First-principles data

Within RPBE + dilute-defect thermodynamics with r²SCAN vibrations, the molybdenum vacancy in molybdenum disilicide in I4/mmm, #139 (remark: the same calculation in r2SCAN missed its lab check on diffusion in compounds; may not be converged with the cell's size) is found to have a log10 of the equilibrium defect site fraction (per lattice site) at 400 °C, on-stoichiometry of -15.2, a log10 of the equilibrium defect site fraction (per lattice site) at 400 °C, 0.2 at.% Mo excess of -34.6 and a log10 of the equilibrium defect site fraction (per lattice site) at 400 °C, 0.2 at.% Si excess of -2.5.